| compound | symmetry | case | method | remark | substitution energy [eV] |
|---|---|---|---|---|---|
| Pd2InSb | P-6m2 | Mg substituting for In, 1 in 8 | optB88-vdW | doubtful: it includes the strain energy of another functional's geometry | -0.21 |